{"formula": "CdMgSeS", "sg": "Pmn21", "xc": "py-sc-fermi, on r²SCAN's energies with HSE06's band edges", "log₁₀ of the hole density p (cm⁻³) at 300 K": 12.7}